Computed values

At the r2SCAN+rVV10 level, MgNi5As4 (Amm2) shows an energy of formation of -0.30 eV/atom.
According to r2SCAN+U, LaMnAlO₄ (lanthanum manganese aluminum oxide) (No. 1) has a density of 5.96 g/cm³ and an energy above competing phases of 57 meV/atom.
At the r²SCAN level, NaZr2TiSe6 (P-31m) shows a density of 4.48 g/cm³, an energy above competing phases of 0 meV/atom and a cohesive energy of 4.75 eV/atom.
According to r²SCAN, ScTiFeCo3GaAl (R3m) has a volume of 13.0 Å³/atom.
According to HSE, Sr2YMn2FeO9 (P-3c1) has a theoretical band gap of 3.04 eV.
According to r²SCAN, Y2AgCuO4 (C2/m) has an energy of formation of -2.53 eV/atom.
At the r²SCAN level, Fe₂Ir₄ZnAl intermetallic (No. 123) shows a largest atomic moment of 3.46 μB, a magnetisation of 0.98 T, a size of the spin polarisation at Fermi level of 71 % and a lead of parallel spins over the best other order of 161 meV per magnetic atom.
At the r²SCAN level, Mg₄SnB₂ (magnesium tin boride) (No. 164) shows a density of 3.31 g/cm³, an energy above competing phases of 130 meV/atom, a cohesive energy of 3.27 eV/atom and a states at Fermi level of 0.36 per eV per atom.
According to r2SCAN+DMFT at 600 K with a fixed double counting, paramagnetic, HfTa2Co9 (P-3m1) (double counting: fixed, bands: r2scan, kelvin: 600) has a paramagnet's gap by DMFT of 0.0 eV, a mass enhancement by DMFT of 1.41, a paramagnet's largest lasting local moment along one axis by DMFT of 0.17 μB and a largest instantaneous local moment along one axis by DMFT of 1.41 μB.
At the PBEsol+DMFT at 600 K with a fixed double counting level, Li₅Fe₄Co₂As₆ (lithium iron cobalt arsenide) (No. 3) (double counting: fixed, bands: pbesol, kelvin: 600) shows a magnetic ions' share of the states at the poorer edge of the gap by DMFT, taken as 0 if there is no gap or a wide band sets it of 0.00 %.
According to r2SCAN with spin-orbit coupling, RbCdInBi₂ intermetallic (No. 11) has an inversion energy by r2SCAN (negative if inverted) of -0.24 eV.
At the r2SCAN+rVV10 level, FeBSe3 (Pmm2) shows an energy of formation of -0.11 eV/atom.
According to r2SCAN+rVV10, chalcopyrite MgSnSb₂ has a volume of 34.3 Å³/atom.
According to G0W0 from HSE06, Rb₄WS₅ (rubidium tungsten sulfide) (No. 4) (start: HSE06) has a least direct gap by G0W0 from HSE06 of 2.56 eV and an excess of the least direct gap over the band gap by G0W0 from HSE06 of 0.08 eV.
At the r²SCAN level, Cu6ZnSn (I41/amd) shows a volume of 13.0 Å³/atom.
At the r²SCAN level, ZrCo₃Ge₃ (zirconium cobalt germanide) (No. 65) shows a theoretical band gap of 0.00 eV.